First-principles data

With DFT (r2SCAN), we obtain for Fr₃HCl₂ [#164] an a of 4.912 angstrom, a c-axis lattice parameter of 12.13 angstrom, a ρ of 4.854 g/cm3, a mean NN distance of 3.451 angstrom and a mean interatomic distance between chlorine and its 6 nearest neighbouring atoms of 3.556 angstrom.

With DFT (r2SCAN), we obtain for MgCd3S2Se2 [Pm] an a of 7.283 angstrom, a b-axis lattice constant of 4.217 angstrom, a c-axis lattice parameter of 7.289 angstrom, a ρ of 4.590 g/cm3, a mean NN distance of 2.529 angstrom and a conventional unit cell angle β of 109.4 deg.

With r²SCAN+D3(BJ), we obtain for IF [Cmcm] (remark: doubtful) an a of 7.349 angstrom, a b-axis lattice constant of 4.198 angstrom and a ρ of 4.197 g/cm3.

With DFT (r2SCAN), we obtain for Hf₂TiCoV₄Ge₄ [#38] (under 15 GPa) an a of 5.003 angstrom, a b-axis lattice constant of 5.004 angstrom, a c-axis lattice parameter of 13.69 angstrom, a ρ of 9.286 g/cm3, a mean NN distance of 2.519 angstrom and a shortest Hf nearest-neighbour distance of 2.553 angstrom.